[DFT-PBE] Hf2AgCd (P4mm), neutral Ag-on-Hf antisite (next to 4 Ag and 8 Hf), under -1.5% of biaxial strain in the (001) plane, 32-atom cell: DOS within ~0.4 eV of E_F = 0.512 states/eV per atom